1. Ga$_{7}$Cu$_{2}$Y$_{3}$ in No. 166: DFT (r2SCAN) ⟨V$_{Bader}$⟩(Y) 16.6 Å3, ⟨V$_{Bader}$⟩(Cu) 15.3 Å3, ⟨V$_{Bader}$⟩(Ga) 18.9 Å3
2. Ge$_{2}$Ta$_{2}$O$_{7}$ in No. 36: DFT (r2SCAN) ⟨V$_{Bader}$⟩(Ge) 16.1 Å3, ⟨V$_{Bader}$⟩(Ta) 9.3 Å3, ⟨V$_{Bader}$⟩(O) 13.5 Å3
3. Ta$_{2}$AcTlO$_{7}$ in No. 123: DFT (r2SCAN) ⟨V$_{Bader}$⟩(Tl) 31.3 Å3, ⟨V$_{Bader}$⟩(Ac) 19.3 Å3, ⟨V$_{Bader}$⟩(Ta) 9.5 Å3, ⟨V$_{Bader}$⟩(O) 14.5 Å3
4. RuMo$_{3}$V$_{4}$ in No. 47: DFT (r2SCAN) ⟨V$_{Bader}$⟩(V) 10.3 Å3, ⟨V$_{Bader}$⟩(Mo) 17.4 Å3, ⟨V$_{Bader}$⟩(Ru) 18.7 Å3
5. CuNi$_{3}$ in No. 166: DFT (r2SCAN) ⟨V$_{Bader}$⟩(Ni) 10.7 Å3, ⟨V$_{Bader}$⟩(Cu) 10.8 Å3
6. CuTiZr$_{2}$ in No. 123: DFT (r2SCAN) ⟨V$_{Bader}$⟩(Zr) 19.8 Å3, ⟨V$_{Bader}$⟩(Ti) 16.2 Å3, ⟨V$_{Bader}$⟩(Cu) 19.0 Å3
7. TaZrBiO$_{6}$ in No. 163: DFT (r2SCAN) ⟨V$_{Bader}$⟩(Bi) 18.1 Å3, ⟨V$_{Bader}$⟩(Zr) 10.1 Å3, ⟨V$_{Bader}$⟩(Ta) 9.0 Å3, ⟨V$_{Bader}$⟩(O) 14.5 Å3
8. Sr$_{3}$Ba$_{2}$Sb$_{4}$ in No. 14: r²SCAN+rVV10 ⟨V$_{Bader}$⟩(Ba) 30.5 Å3, ⟨V$_{Bader}$⟩(Sr) 21.7 Å3, ⟨V$_{Bader}$⟩(Sb) 51.7 Å3
9. Al2SnSe4 in Cccm: r²SCAN+rVV10 ⟨V$_{Bader}$⟩(Al) 6.0 Å3, ⟨V$_{Bader}$⟩(Sn) 24.7 Å3, ⟨V$_{Bader}$⟩(Se) 34.8 Å3
10. YZrTe4 in P2/m: r²SCAN+rVV10 ⟨V$_{Bader}$⟩(Y) 16.0 Å3, ⟨V$_{Bader}$⟩(Zr) 15.2 Å3, ⟨V$_{Bader}$⟩(Te) 41.2 Å3
11. SnZrSc$_{2}$B in No. 123: DFT (r2SCAN) ⟨V$_{Bader}$⟩(Sc) 11.9 Å3, ⟨V$_{Bader}$⟩(Zr) 17.0 Å3, ⟨V$_{Bader}$⟩(Sn) 39.5 Å3, ⟨V$_{Bader}$⟩(B) 19.3 Å3
12. Pu$_{3}$Cl$_{3}$F$_{5}$ in No. 189: r²SCAN+U ⟨V$_{Bader}$⟩(Pu) 20.6 Å3, ⟨V$_{Bader}$⟩(Cl) 39.0 Å3, ⟨V$_{Bader}$⟩(F) 15.9 Å3